At the optB88-vdW//rev-vdW-DF2 level, the reaction O2* → 2 O* on Al/Sc-terminated Al3Sc(111) (remark: not checked against measurements) shows a reaction energy with each species adsorbed separately of -5.66 eV.
According to RPBE//r²SCAN+rVV10, the reaction Si-H* + SiMe3Cl → Si-SiMe3* + HCl (ligand exchange on a hydrogen-ended surface) on H-passivated Si(100)-(2×1), each dimer atom bonded to one H (1.18 nm² supercell) (remark: not checked against measurements) has an activation energy from the adsorbed state of 2.31 eV, a TS energy vs. separated reactants of 2.60 eV, a barrier for the back reaction of the adsorbed products of 0.84 eV and an energetic span of the reaction path, desorption included (largest rise from any state to a later one) of 2.60 eV.
According to r2SCAN meta-GGA, a Ga atom (with a share of the trapped electrons; neighbours O at 1.84, 1.89 and 1.91 Å; nearest metal In at 2.70 Å; 1.37 Å from the defect) at an O vacancy holding one H (charge -1; as H on metal; the missing O was bonded to 3 Ga; nearest metals Ga at 1.4 Å, In at 2.1 Å, Zn at 2.4 Å, Ga at 3.3 Å and Ga at 3.4 Å) in amorphous In-Ga-Zn-O (In:Ga:Zn = 1:3:2) (remark: a learned potential made the glass; metals trap two of the electrons, and in HSE06 such forms are almost never as stable as charge +1) has a gain ΔN_s in sphere-integrated s-state occupation, referenced to the same atom in the defect-free system of 0.08.
At the harmonic transition-state theory on r²SCAN+rVV10//rev-vdW-DF2 level, the cleavage of adsorbed SiI2OCH(CH2N(CH3)2)(CH3) into surface-bound 1-dimethylamino-2-propoxide and SiI2 on the silicon-terminated (111) face of NiSi2 (dmap: 1-dimethylamino-2-propoxide) (remark: the same calculation in rev-vdW-DF2 missed its lab check on barriers; the saddle has no imaginary mode on a rigid slab; a reactant or product has no intact minimum) shows a log10(k_f/s⁻¹) at 200 °C of 4.9, a log10(k_f/s⁻¹) at 300 °C of 6.2 and a log10(k_f/s⁻¹) at 400 °C of 7.2.
According to PBEsol on HSE06 geometries, F on O's site in monoclinic ZrO2 (P21/c) (charge 0, spin 1/2, on the O site with 3 Zr at a mean 2.09 Å, about C1 symmetry, nucleus: O with 4 Zr at 2.14 to 2.29 Å, 2.14 Å from the atom with the most spin) has an isotropic ¹⁷O hyperfine constant A_iso of 1.50 MHz, a ¹⁷O anisotropic HFCC A_aniso (A∥ = A_iso + 2A_aniso) of -5.25 MHz, a ¹⁷O C_Q of 0.34 MHz and a ∫(ρ↑ − ρ↓) dV over the atom's Voronoi cell of 0.064 electrons.
According to rev-vdW-DF2//r²SCAN+rVV10, the reaction N-H* + SiMe2(NMe2)2 → N-SiMe2(NMe2)* + HNMe2 (SiMe2(NMe2)2 = bis(dimethylamino)dimethylsilane) on AlN(0001), with NH2 on three in four of the top Al atoms and NH3 on the rest (1.00 nm² cell) (remark: not checked against measurements; includes a surface proton's move; the polar slab has an unscreened field) has an energy change of reaction from isolated reactants to adsorbed products of 0.45 eV, an E(separated products) − E(separated reactants) of 0.91 eV and a gaseous product desorption energy of 0.47 eV.
At the rev-vdW-DF2//r²SCAN+rVV10 level, the reaction SiHCl(g) → SiHCl* (addition to dangling bonds; the Si atom bridges the two sites) at two neighbouring atoms of a step's edge (bare C and bare C) on otherwise hydrogen-terminated 4H-SiC(0001) surface with steps one bilayer high (2.62 nm² supercell) (remark: not checked against measurements; one of the step's bonds has already formed) shows an E_ads of the unreacted molecule (negative = bound) of -3.26 eV.
According to LAK on r²SCAN geometries, a Zn atom (bonded to 5 O; 3.16 Å from the defect) at interstitial H (charge -1; as H on metal; nearest metals Zn at 1.7 Å, In at 2.0 Å, In at 2.8 Å, In at 3.0 Å and Zn at 3.1 Å) in amorphous In-Ga-Zn-O (In:Ga:Zn = 5:1:6) (remark: such values missed their lab check; a learned potential made the glass; usually not the lowest form at this charge) has a ⁶⁷Zn quadrupole coupling constant (C_Q) of -15.5 MHz.
According to HSE06 (relaxed in HSE06), interstitial H in amorphous In-Ga-Zn oxide (In:Ga:Zn = 2:3:1) (174-atom sample no. 3, Fermi level at the conduction band minimum, against ½H2) (remark: a learned potential made the glass; not checked against measurements) has a min. E_f over sites (charge state +1) of -0.69 eV, a formation energy at the most stable site in charge state -1 (hydride only at charge -1) of 0.55 eV and a defect formation energy at the lowest-energy site (q = -1, OH beside two trapped electrons) of -0.11 eV.
At the transition-state theory on rev-vdW-DF2//r²SCAN+rVV10 level, H2 adsorbed on a full inhibitor layer of benzotriazole (bound by benzotriazole + OH* → C6H4N3* + H2O; 2.1 per nm²) on amorphous SiO2 with 4.1×10¹⁴ OH/cm² (1.45 nm² periodic slab, gas held at 10 Pa) (remark: r2SCAN+rVV10 missed its lab check on layers' densities and losses; one patch of a glass that a learned potential made; the slab has a lower form) shows a log10(equilibrium coverage) of the molecularly adsorbed species at 250 °C, as a fraction of sites and with reactions neglected of -7.0.
According to PBE0-D3(BJ)/SMD//B3LYP-D4, the Si-Ge oxidation reaction of SiH2(OH)-Ge(SiH3)3 (a molecular model of SiGe) with aqueous peroxyacetic acid (3 additional explicit water molecules, 1 M etchant, stepwise oxidation) (remark: this method missed its lab check; ωB97M-V's barriers for Ge and SiGe are far above those from measured etch rates) has a largest free energy barrier at 25 °C measured from the reactants or any preceding minimum of 66.2 kJ mol⁻¹ and a log10 of the pseudo-first-order Eyring rate constant per bond in s⁻¹ at 25 °C and 1 mol/L etchant of 1.2.
According to scalar-relativistic Hartree-Fock, a pair of neutral Be and Mo atoms in vacuum (lowest state found, E(AB) − E(A) − E(B)) (remark: not checked against measurements) has an interaction energy ΔE_int at 0.35 Å of 1026.1 eV, an interaction energy ΔE_int at 0.4 Å of 725.5 eV, an interaction energy ΔE_int at 0.45 Å of 524.9 eV, an interaction energy ΔE_int at 0.5 Å of 388.8 eV, an interaction energy ΔE_int at 0.6 Å of 226.9 eV and an interaction energy ΔE_int at 0.7 Å of 139.7 eV.
At the transition-state theory on r²SCAN+rVV10 level, the reaction Si-H + HF → Si-F + H2 of one molecule with one Si-H bond in hydrogenated amorphous silicon (a-Si:H) containing 10% hydrogen (H12Si108 supercell) (at one 1.49 Å bond picked as typical, with the attacked Si bonded to 2 H and 2 Si, and the leaving H to 1 Si) (remark: not checked against measurements; a learned potential made the glass; some cells of the glass have a lower form; may be several orders of magnitude too high; no tunnelling or back reaction) shows a log10 of the rate in s⁻¹, normalized per bond, at the equilibrium gas loading for 1 bar and 25 °C of -14.5.
At the HSE06 on r²SCAN geometries level, an O atom (bonded to 2 In and 2 Zn at 1.97 to 2.21 Å) in amorphous In-Ga-Zn oxide (In:Ga:Zn = 4:1:1) (defect-free, quenched sample 4) (remark: such values missed their lab check; a learned potential made the glass) shows a ¹⁷O QCC (C_Q) of 2.08 MHz.
At the harmonic transition-state theory on optB88-vdW//rev-vdW-DF2 level, the reaction MoH2(EtCp)* → MoH(EtCp)* + H* on Mo(110) (remark: the same calculation in rev-vdW-DF2 missed its lab check on barriers) shows a log10(k_f/s⁻¹) at 200 °C of 10.6, a log10(k_f/s⁻¹) at 300 °C of 11.1, a log10(k_f/s⁻¹) at 400 °C of 11.4 and a log10 of the site-normalized backward rate constant in s⁻¹ at unit coverages, 300 °C of 11.0.
According to r²SCAN+rVV10//rev-vdW-DF2, the reaction Mo((CH3)3CN)(NH2)* → Mo((CH3)3CN)* + NH2* on Mo/N-terminated β-Mo2N(001) (remark: this method puts whole depositions too far uphill; the program warned about an electronic state) has a reaction energy with each species adsorbed separately of 1.25 eV.